First-principles data

- Cs<sub>4</sub>SSe (space group R-3m, rhombohedral): HISS computed width of the largest electronic gap close to E<sub>F</sub> 3.016 eV, computed energy separation between the highest filled and lowest empty states 3.016 eV
- barium indium oxide BaIn<sub>2</sub>O<sub>4</sub> (space group P2<sub>1</sub>/m, monoclinic), gallium incorporated on the indium sublattice (site 1 of 2), site fraction 1/8: r2SCAN meta-GGA lattice parameter a 6.314 Å, lattice constant b 4.334 Å, c lattice constant 8.037 Å, doped-site bond distance d<sub>avg</sub>, averaged over the 6 nearest neighbours 2.076 Å, relative change in mean atomic volume -1.990 %
- Rh<sub>5</sub>Ge<sub>2</sub>Si (space group Pbam, orthorhombic), (1 0 0) surface plane, 8.1 Å thick film: rev-vdW-DF2 (remark: doubtful: it includes the strain energy of another functional's geometry) surface energy per unit area 1.84 J m⁻²
- Ga<sub>3</sub>AlP<sub>2</sub>Sb<sub>2</sub> (space group Cmm2, orthorhombic), tin incorporated on the gallium sublattice (site 2 of 2), site fraction 1/12: r2SCAN meta-GGA substitutional energy 1.45 eV
- Ti2NbIn (space group Cmcm), (001) surface, 4.7 Å film: r2SCAN meta-GGA (remark: doubtful: the cells may differ in a second way, such as a distortion that only some of them made, so their differences needn't come from the stated change) density of electronic states g(E) within roughly 0.2 eV on either side of the Fermi level 1.154 states/eV per atom
- Ti (space group P6/mmm, hexagonal): DFT-LDA density of electronic states g(E) within roughly 0.4 eV on either side of the Fermi level 1.118 states/eV per atom
- InB<sub>5</sub>P<sub>3</sub>As<sub>3</sub> (space group Cm, monoclinic): r²SCAN+SOC density of electronic states g(E) within roughly 0.4 eV on either side of the Fermi level 0.109 states/eV per atom
- Ga<sub>3</sub>BN<sub>3</sub>P (space group P3m1, trigonal), (11-20) surface plane, 6.4 Å thick film: r²SCAN+rVV10 computed band gap E<sub>g</sub> 1.49 eV
- CoCu<sub>2</sub>Al intermetallic (space group R3m, rhombohedral), (11-20) surface plane, 3.9 Å thick film: PBEsol+DMFT largest persistent d-electron local moment in the paramagnet 1.018 μ_B, maximum instantaneous local moment of a d shell 1.621 μ_B, quasiparticle mass enhancement 2.245
- MgMn2P2O8F2 (space group P1), neutral F vacancy (next to 1 Mg and 1 Mn), 30-atom cell: HSE06 hybrid DFT average outward displacement of the defect's nearest neighbors 0.311 Å, maximum atomic displacement in the host lattice 0.912 Å
- BaAuIn<sub>3</sub> intermetallic (space group I4mm, tetragonal), neutral barium antisite on the indium site (4-fold site), 25-atom host supercell: DFT (PBEsol) density of electronic states g(E) within roughly 0.4 eV on either side of the Fermi level 0.421 states/eV per atom
- TaNbIn intermetallic (space group I4mm, tetragonal), tin incorporated on the indium sublattice, site fraction 1/9: DFT (PBEsol) density of electronic states g(E) within roughly 0.4 eV on either side of the Fermi level 0.765 states/eV per atom
- zirconium platinum silicide ZrPt<sub>7</sub>Si<sub>2</sub> (space group I4/mmm, tetragonal), (1 0 0) surface plane, 6.0 Å thick film: r²SCAN+rVV10 density of electronic states g(E) within roughly 0.2 eV on either side of the Fermi level 0.551 states/eV per atom
- Al<sub>6</sub>N<sub>4</sub>PSb (space group Cm, monoclinic), neutral aluminum vacancy defect (site 1 of 6), 24-atom host supercell: r2SCAN meta-GGA average outward displacement of the defect's nearest neighbors 0.271 Å, maximum atomic displacement in the host lattice 1.718 Å
- 1T-TaS<sub>2</sub> (space group P-3m1, trigonal), nickel incorporated on the tantalum sublattice, site fraction 1/9: r²SCAN+D3(BJ) (remark: doubtful) substitutional energy 2.33 eV
- tungsten sulfide WS<sub>3</sub> (space group Pm-3m, cubic): SOGGA computed band gap E<sub>g</sub> 0.00 eV
- La<sub>4</sub>GeTe<sub>3</sub> (space group Cmmm, orthorhombic), aluminum incorporated on the germanium sublattice, site fraction 1/4: HSE06 hybrid DFT density of electronic states g(E) within roughly 0.4 eV on either side of the Fermi level 0.366 states/eV per atom
- nickel indium gallium nitride Ni<sub>6</sub>InGaN (space group F-43m, cubic): r2SCAN meta-GGA volume 11.3 Å³/atom
- lead cadmium sulfide Pb<sub>2</sub>CdS<sub>3</sub> (space group Immm, orthorhombic), (0 0 1) surface plane, 18.2 Å thick film: HSEsol computed lowest direct bandgap 1.421 eV
- CdHgSTe (space group I212121): DFT (PBEsol) computed energy separation between the highest filled and lowest empty states 0.020 eV
- sodium lithium lead antimonide Na<sub>2</sub>Li<sub>2</sub>PbSb<sub>2</sub>, (10-11) slab, ~8 Å thick, indexed on the ordered crystal's axes, outermost Li replaced by Cu: WC IP 3.74 eV
- strontium zinc germanide SrZn<sub>2</sub>Ge<sub>2</sub> (space group P4/nmm, tetragonal), (1 0 0) surface plane, 8.7 Å thick film: DFT-LDA (remark: doubtful: it includes the strain energy of another functional's geometry) surface energy per unit area 0.94 J m⁻²
- LaAu<sub>4</sub>Ag<sub>2</sub> intermetallic (space group I4/mmm, tetragonal): r²SCAN+SOC density of electronic states g(E) within roughly 0.4 eV on either side of the Fermi level 0.456 states/eV per atom
- hafnium zirconium tantalum silicide Hf<sub>2</sub>ZrTaSi<sub>2</sub> (space group Fmm2, orthorhombic), (1 1 0) surface plane, 4.5 Å thick film: DFT (PBEsol) electron work function 3.85 eV
- Y2AuZn7 (space group C222), In substituting for Zn (site 2 of 5), 1 in 21: r2SCAN meta-GGA density of electronic states g(E) within roughly 0.4 eV on either side of the Fermi level 0.493 states/eV per atom
- Sc5GeTe5 (space group P-1), Br substituting for Te (site 3 of 3), 1 in 15: HSE06 hybrid DFT substitutional energy 0.20 eV
- stannite Cu<sub>2</sub>CdSiTe<sub>4</sub> (space group I-42m, tetragonal), zinc incorporated on the copper sublattice, site fraction 1/8: AM05 (remark: doubtful: it includes the strain energy of another functional's geometry) substitutional energy 0.08 eV
- cobalt chromium phosphide CoCrP<sub>2</sub> (space group P2<sub>1</sub>/m, monoclinic): r2SCAN meta-GGA lattice parameter a 5.169 Å, lattice constant b 3.106 Å, c lattice constant 5.796 Å, D<sub>calc</sub> 6.171 g cm⁻³, average nearest-neighbor distance 2.245 Å, angle between the a and c axes of the conventional cell 90.40 °
- FeCoAl<sub>2</sub> intermetallic (space group Fm-3m, cubic): HSE06 hybrid DFT density of electronic states g(E) within roughly 0.2 eV on either side of the Fermi level 0.269 states/eV per atom, mean carrier speed at the Fermi energy 7.220 10⁵ m/s
- Cu<sub>3</sub>As<sub>2</sub>O<sub>8</sub> (space group P-1, triclinic), molybdenum incorporated on the arsenic sublattice, site fraction 1/4: DFT (PBEsol) (remark: not the ground state; doubtful: two programs disagree under PBEsol) density of electronic states g(E) within roughly 0.4 eV on either side of the Fermi level 0.260 states/eV per atom, spin polarisation in the vicinity of the Fermi level -34.23 %, net magnetic moment of the simulation cell (spin only) 4.967 μ_B
- potassium chromium sulfide KCrS<sub>2</sub> (space group P-3m1, trigonal), (10-10) surface plane, 6.2 Å thick film: r2SCAN meta-GGA IP 4.57 eV
- silver gold mercury sulfide Ag<sub>3</sub>AuHg<sub>4</sub>S<sub>4</sub> (space group P-1, triclinic): r2SCAN meta-GGA (remark: doubtful) hole conductivity effective mass (directional harmonic mean) 0.495 m₀